We ran rev-vdW-DF2 on the band of the O-H stretch of hydrogen-bonded OH bonded to two Hf (one mode per cell) at the reacting site after the step O-H* + SiMe2(NMe2)2 → O-SiMe2(NMe2)* + HNMe2 on (-111) facet of monoclinic HfO₂ hydroxylated to 2.3 terminal and 2.3 bridging OH sites per nm² (1.3 nm² cell) (remark: such values missed their lab check in r2SCAN+rVV10; the product may have lower forms) and found that its harmonic frequency ω is 3391 cm⁻¹.
We ran PBEsol on the band of the wag of SiH2 bonded to I and O (one mode per cell) at the reacting site after the step O-H* + SiH2I2 → O-SiH2I* + HI on a-SiO₂ with 4.1 surface OH sites per nm² (1.5 nm² cell) (remark: such values missed their lab check in r2SCAN+rVV10; one small patch, and a learned potential made the glass; the product may have lower forms) and found that its harmonic frequency ω is 818 cm⁻¹.
When C on Si's site next to interstitial H in diamond cubic Si (space group Fd-3m) (charge +1, C3v symmetry, local vibrational mode: the 4th highest of 4) is calculated with r2SCAN, the harmonic frequency ω is 549 cm⁻¹, the harmonic wavenumber with deuterium substituted for the hydrogen atom of the defect is 540 cm⁻¹ and the harmonic frequency with ¹³C substituted for ¹²C at the defect C atom is 540 cm⁻¹.
When the band of the antisymmetric N-H stretch of weakly hydrogen-bonded NH2 bonded to Si (9 modes per cell) on β-Si₃N₄(0001) (NH₂: 6.0 nm⁻², NH: 6.0 nm⁻²) (1.5 nm² cell) is calculated with rev-vdW-DF2 (remark: such values missed their lab check in r2SCAN+rVV10), the mean harmonic wavenumber weighted by IR intensity is 3491 cm⁻¹.